crystal & symmetry & case & functional & remark & result & measured \\
\hline
tetragonal Al3 La1 Ni1 & #119 & - & DFT-PBEsol & - & mean density of states in a window of roughly ±0.2 eV centred on EF 0.599 states/eV per atom & - \\
trigonal Se6 Sn1 Ta1 Ti1 & #156 & - & rVV10 & - & mean density of states in a window of roughly ±0.2 eV centred on EF 0.385 states/eV per atom; shear modulus (VRH average) 21.35 GPa; Young's modulus (Voigt–Reuss–Hill average) 54.05 GPa; C11 109.2 GPa; C12 28.87 GPa; C13 15.38 GPa & - \\
tetragonal Al1 Pd2 Rh1 & #123 & - & DFT (LDA) & - & mean density of states in a window of roughly ±0.2 eV centred on EF 0.942 states/eV per atom; mean carrier speed at the Fermi energy 3.763 10⁵ m/s & - \\
tetragonal Ru2 Si2 Zr1 & #139 & - & OFR2 & - & mean density of states in a window of roughly ±0.2 eV centred on EF 0.379 states/eV per atom & - \\
cubic Ni1 P1 Rh1 & #216 & fixed CuNiP cell & OFR2 & - & mean density of states in a window of roughly ±0.2 eV centred on EF 0.506 states/eV per atom; mean carrier speed at the Fermi energy 4.581 10⁵ m/s; largest atomic spin magnetic moment 0.000 Bohr magnetons & - \\
orthorhombic nickel diphosphide & #58 & fixed NiAs₂ cell & revTPSS & - & mean density of states in a window of roughly ±0.2 eV centred on EF 0.414 states/eV per atom & - \\
tetragonal Co1 Ge2 Ir1 Lu1 & #119 & - & vdW-DF2 & - & mean density of states in a window of roughly ±0.2 eV centred on EF 0.630 states/eV per atom & - \\
tetragonal Ir1 Pt1 & #123 & - & HISS & - & mean density of states in a window of roughly ±0.2 eV centred on EF 0.898 states/eV per atom & - \\
cubic tungsten dioxide & #225 & ε_biax = -0.5% in the (001) plane & DFT-HSE06 & - & mean density of states in a window of roughly ±0.2 eV centred on EF 0.471 states/eV per atom; mean carrier speed at the Fermi energy 2.521 10⁵ m/s; strain energy per atom -40.59 meV/atom; half-trace of the in-plane stress tensor (compression negative) 11.35 GPa & - \\
trigonal Mo1 N4 W3 & #156 & - & MGGAC & - & mean density of states in a window of roughly ±0.2 eV centred on EF 0.607 states/eV per atom & - \\
L21 MnFe₂Ga & - & - & DFT-HSE06 & not the ground state & mean density of states in a window of roughly ±0.2 eV centred on EF 0.612 states/eV per atom; spin polarization near the Fermi level -64.69 %; largest atomic spin magnetic moment 4.043 Bohr magnetons & - \\
orthorhombic Li1 O3 Ru1 & #47 & fixed RuAgO₃ cell & DFT-r2SCAN & - & mean density of states in a window of roughly ±0.2 eV centred on EF 0.692 states/eV per atom & - \\
rhombohedral Pt1 Se1 & #160 & - & HISS & doubtful & mean density of states in a window of roughly ±0.2 eV centred on EF 0.322 states/eV per atom & - \\
tetragonal Ag1 Ti2 & #139 & uniaxial [100] strain of +2%, laterally clamped & GAM & - & mean density of states in a window of roughly ±0.2 eV centred on EF 0.754 states/eV per atom; mean carrier speed at the Fermi energy 3.026 10⁵ m/s; strain energy per atom 2.320 meV/atom; stress along the uniaxial loading direction (positive for tension) 3.700 GPa & - \\
B2 CoGa & Pm-3m & +4.5% shear strain between [001] and [110] & MS2 & - & mean density of states in a window of roughly ±0.2 eV centred on EF 0.568 states/eV per atom; mean carrier speed at the Fermi energy 2.368 10⁵ m/s; strain energy per atom 10.00 meV/atom; shear stress σs 5.888 GPa & - \\
tetragonal Ag1 Sc2 Si2 & #127 & - & DFT-HSE06 & - & mean density of states in a window of roughly ±0.2 eV centred on EF 0.383 states/eV per atom & - \\
Ti4MoIr3 & I4/mmm & - & HISS & - & mean density of states in a window of roughly ±0.2 eV centred on EF 0.403 states/eV per atom & - \\
HfTiB4 & P6/mmm & - & DFT-HSE06 & - & mean density of states in a window of roughly ±0.2 eV centred on EF 0.101 states/eV per atom & - \\
cubic Ca3 In1 O1 & #221 & at 6 gigapascals & WC & - & mean density of states in a window of roughly ±0.2 eV centred on EF 0.746 states/eV per atom & - \\
hexagonal Ca2 Ge1 Sn1 Zn2 & #187 & fixed Sr₂Zn₂GeSn cell & AM05+SOC & - & mean density of states in a window of roughly ±0.2 eV centred on EF 0.333 states/eV per atom & - \\
tetragonal As2 Cu1 Hf1 Sr1 & #119 & - & PBEsol+SOC & - & mean density of states in a window of roughly ±0.2 eV centred on EF 0.717 states/eV per atom & - \\
hexagonal close-packed ruthenium & - & under uniaxial strain of +3% in the [0001] direction & DFT-r2SCAN & - & mean density of states in a window of roughly ±0.2 eV centred on EF 0.809 states/eV per atom; mean carrier speed at the Fermi energy 6.600 10⁵ m/s; stress along the uniaxial loading direction (positive for tension) 17.38 GPa & - \\
L12 YTl₃ & - & - & DFT-r2SCAN & - & mean density of states in a window of roughly ±0.2 eV centred on EF 0.506 states/eV per atom; mean carrier speed at the Fermi energy 6.915 10⁵ m/s; shear modulus (VRH average) 18.32 GPa; Young's modulus (Voigt–Reuss–Hill average) 49.43 GPa; C11 73.70 GPa; C12 44.90 GPa & - \\
W3VCN & Imm2 & +3% biaxial strain in the (010) plane & DFT-HSE06 & - & mean density of states in a window of roughly ±0.2 eV centred on EF 0.262 states/eV per atom; strain energy per atom 47.90 meV/atom; half-trace of the in-plane stress tensor (compression negative) 20.59 GPa & - \\
L12 TaRh3 & Pm-3m & +2.4% uniaxial strain along [001], other dimensions held & DFT (LDA) & - & mean density of states in a window of roughly ±0.2 eV centred on EF 0.539 states/eV per atom; mean carrier speed at the Fermi energy 5.288 10⁵ m/s; strain energy per atom 11.70 meV/atom; stress along the uniaxial loading direction (positive for tension) 11.05 GPa & - \\
hexagonal Mn3Ge & P63/mmc & - & WC & - & mean density of states in a window of roughly ±0.2 eV centred on EF 1.526 states/eV per atom; spin polarization near the Fermi level -14.78 %; largest atomic spin magnetic moment 2.353 Bohr magnetons & ordered moment = 2 μB (hexagonal, for Mn, neutron diffraction) \\
tetragonal Hf1 In1 Pd2 & #123 & - & DFT-r2SCAN & - & mean density of states in a window of roughly ±0.2 eV centred on EF 0.471 states/eV per atom; mean carrier speed at the Fermi energy 4.511 10⁵ m/s & - \\
WMo2AlN4 & P3m1 & - & DFT-r2SCAN & - & mean density of states in a window of roughly ±0.2 eV centred on EF 0.573 states/eV per atom & - \\
MgScPt & I4mm & - & DFT-r2SCAN & - & mean density of states in a window of roughly ±0.2 eV centred on EF 0.297 states/eV per atom; mean carrier speed at the Fermi energy 5.746 10⁵ m/s; free-carrier plasma energy averaged over all directions 3.894 eV; bare in-plane plasma frequency ωp,ab 4.426 eV; c-axis unscreened plasma energy 2.514 eV; ρ × λ (directional average) 20.34 10⁻¹⁶ Ω m² & - \\
orthorhombic Au1 Si1 Sr1 & #51 & - & DFT-r2SCAN & doubtful & mean density of states in a window of roughly ±0.2 eV centred on EF 0.310 states/eV per atom & - \\
CdRuPdIn & F-43m & - & DFT-PBEsol & - & mean density of states in a window of roughly ±0.2 eV centred on EF 0.446 states/eV per atom; mean carrier speed at the Fermi energy 4.967 10⁵ m/s; shear modulus (VRH average) 63.07 GPa; Young's modulus (Voigt–Reuss–Hill average) 167.3 GPa; C11 206.6 GPa; C12 137.6 GPa & - \\
monoclinic Al3 V2 & #12 & under uniaxial strain of +2% in the [001] direction & DFT-HSE06 & - & mean density of states in a window of roughly ±0.2 eV centred on EF 0.221 states/eV per atom; strain energy per atom 3.591 meV/atom; stress along the uniaxial loading direction (positive for tension) 4.040 GPa & - \\